DFT results

compound, space group, lab value, theory, result
monoclinic HfTiO4, #13, -, r2SCAN+U, calculated minimum direct band gap 3.82 eV
pyrite-type MgSe2, -, -, HSE06, calculated minimum direct band gap 2.83 eV
HgCd4S5, R3m, "HgCd4S5 (phase not stated): density 5.492 g/cm³ (orthorhombic, calculated from X-ray cell)", HSE06+D3, calculated minimum direct band gap 1.58 eV; density 5.48 g/cm3; energy relative to the most stable decomposition products 4 meV atom⁻¹
tetragonal Li2ZnSiTe4, #82, -, HSE06, calculated minimum direct band gap 2.64 eV
Ca5Ga6O14, Cmc21, -, HSE06, calculated minimum direct band gap 4.91 eV
monoclinic SbO2(OH), #14, -, HSE06, calculated minimum direct band gap 3.76 eV
tetragonal Ca2PbSnTe4, #123, -, HSE06, calculated minimum direct band gap 0.78 eV; density 5.76 g/cm3; energy relative to the most stable decomposition products 6 meV atom⁻¹
hexagonal Cu(CO3)(OH), #176, -, HSE06, calculated minimum direct band gap 1.58 eV
SbTeBr, P3m1, -, HSE06, calculated minimum direct band gap 1.28 eV
monoclinic LiBeH3, #5, -, HSE06, calculated minimum direct band gap 6.25 eV
trigonal GaSiO3, #162, -, r2SCAN, calculated minimum direct band gap 4.58 eV
AgMnAs2O7, P1, -, HSE06, calculated minimum direct band gap 2.21 eV; density 5.07 g/cm3; energy relative to the most stable decomposition products 27 meV atom⁻¹
monoclinic LiNb2O5, #9, -, HSE06, calculated minimum direct band gap 0.99 eV; bandgap calculated with spin–orbit coupling (SOC) 0.80 eV
tetragonal CaCuSF, #129, -, HSE06, calculated minimum direct band gap 2.98 eV
double perovskite Ba2NiMoO6, #225, -, HSE06, calculated minimum direct band gap 3.74 eV
BaCa2MgSi2O8, P-3, -, HSE06, calculated minimum direct band gap 7.06 eV